Computed values

- KBa$_{3}$AgHgBi$_{2}$ (space group Pmm2, orthorhombic): r2SCAN+rVV10 theoretical density 6.72 g/cm^3, formation energy with respect to competing phases 74 meV per atom, atomisation energy per atom 2.83 eV atom⁻¹
- KTeO$_{3}$ (space group Fm$\bar{3}$m, cubic): r2SCAN theoretical density 5.26 g/cm^3, formation energy with respect to competing phases 92 meV per atom, atomisation energy per atom 3.67 eV atom⁻¹
- ZrSe$_{2}$ (space group Fd$\bar{3}$m, cubic): r2SCAN+rVV10 theoretical density 5.30 g/cm^3, formation energy with respect to competing phases 11 meV per atom, atomisation energy per atom 5.35 eV atom⁻¹ [experiment: ZrSe2 (P-3m1): cohesive energy = 5.09 eV per atom (heats of formation); ZrSe2 (hexagonal, P-3m1): density = 5.48 g/cm³]
- Na$_{2}$(CO$_{2}$)(C$_{2}$O$_{4}$) (space group C2/c, monoclinic): PBEsol theoretical density 1.88 g/cm^3, formation energy with respect to competing phases 59 meV per atom
- AgBSe2 (space group I-42d): r2SCAN+rVV10 theoretical density 6.10 g/cm^3, atomisation energy per atom 3.85 eV atom⁻¹
- Zr$_{3}$O$_{4}$ (space group I$\bar{4}$m2, tetragonal): r2SCAN theoretical density 6.55 g/cm^3, atomisation energy per atom 7.02 eV atom⁻¹, DOS(E$_{F}$) 0.484 per eV per atom
- LiNiRhSb (space group P4/nmm): r2SCAN theoretical density 8.74 g/cm^3, formation energy with respect to competing phases 49 meV per atom, atomisation energy per atom 3.96 eV atom⁻¹, DOS(E$_{F}$) 0.47 per eV per atom
- Sr$_{4}$PtSb$_{2}$ (space group I$\bar{4}$2d, tetragonal): r2SCAN theoretical density 5.59 g/cm^3, formation energy with respect to competing phases 58 meV per atom, atomisation energy per atom 3.66 eV atom⁻¹
- PtAuInBi (space group P3m1, trigonal): r2SCAN theoretical density 13.07 g/cm^3, formation energy with respect to competing phases 36 meV per atom, atomisation energy per atom 3.75 eV atom⁻¹, DOS(E$_{F}$) 0.40 per eV per atom
- Ba5Ni6O12 (space group P1): r2SCAN+U theoretical density 5.42 g/cm^3
- Y$_{3}$SbTe$_{6}$ (space group C2/m, monoclinic): r2SCAN+rVV10 theoretical density 5.52 g/cm^3, formation energy with respect to competing phases 37 meV per atom, atomisation energy per atom 4.33 eV atom⁻¹
- Zn$_{3}$SeS$_{2}$ (space group Cc, monoclinic): r2SCAN theoretical density 4.56 g/cm^3, formation energy with respect to competing phases 6 meV per atom, atomisation energy per atom 3.07 eV atom⁻¹